Calculated properties

| compound | system | functional | remark | result |
|---|---|---|---|---|
| amorphous InGaZnO4 of low density (5.53 g/cm³) | Zn atom (neighbours O at 1.96, 1.98, 2.01 and 2.02 Å; H at 1.73 Å; nearest metal Zn at 2.81 Å; 1.73 Å from the defect) at interstitial H (charge 0; as H on metal; nearest metals Zn at 1.7 Å, Zn at 1.8 Å, Ga at 2.6 Å, Ga at 3.3 Å and Zn at 3.3 Å) | r2SCAN | a learned potential made the glass; this form is never the stable one in HSE06 | s-orbital spin population in the atom's PAW sphere -0.014 electrons; l = 1 projected spin population in the atom's PAW augmentation sphere -0.008 electrons; on-site d spin population (PAW sphere) 0.098 electrons |
| amorphous mixed oxide of indium, gallium and zinc in the atomic proportions 1:1:2 | In atom (neighbours O at 2.01, 2.10, 2.21, 2.23 and 2.28 Å; nearest metal Zn at 3.01 Å; 2.24 Å from the defect) at an O vacancy (charge +1; the missing O was bonded to 1 In, 1 Ga and 2 Zn; nearest metals Zn at 1.9 Å, Zn at 1.9 Å, In at 2.2 Å, Ga at 2.9 Å and Ga at 3.6 Å) | HSE06 on r²SCAN geometries | a learned potential made the glass; it may ionize in a larger cell; this form is never the stable one in HSE06 | s-orbital spin population in the atom's PAW sphere 0.008 electrons; l = 1 projected spin population in the atom's PAW augmentation sphere 0.012 electrons; on-site d spin population (PAW sphere) 0.008 electrons |
| amorphous GaZnO_x (Ga/Zn = 1/2) | O atom (neighbours Ga at 1.86 Å (which has 3 O), Zn at 1.94 Å (4 O), Zn at 1.95 Å (4 O); 3.47 Å from the defect) at an O vacancy holding one H (charge 0; as H on metal; the missing O was bonded to 1 Ga and 2 Zn; nearest metals Zn at 1.4 Å, Zn at 2.0 Å, Ga at 2.6 Å, Ga at 3.2 Å and Zn at 3.5 Å) | LAK on r²SCAN geometries | a learned potential made the glass; this form is never the stable one in HSE06 | s-orbital spin population in the atom's PAW sphere 0.006 electrons; l = 1 projected spin population in the atom's PAW augmentation sphere 0.079 electrons |
| amorphous InGaO_x (In/Ga = 1/1) | In atom (neighbours O at 2.06, 2.09, 2.11, 2.11 and 2.23 Å; nearest metal Ga at 2.96 Å; 4.76 Å from the defect) at an O vacancy (charge +1; the missing O was bonded to 1 In and 2 Ga; nearest metals Ga at 1.7 Å, In at 1.9 Å, Ga at 2.5 Å, Ga at 3.3 Å and In at 3.4 Å) | r2SCAN | a learned potential made the glass; this form is never the stable one in HSE06 | s-orbital spin population in the atom's PAW sphere 0.001 electrons; l = 1 projected spin population in the atom's PAW augmentation sphere 0.002 electrons; on-site d spin population (PAW sphere) 0.001 electrons |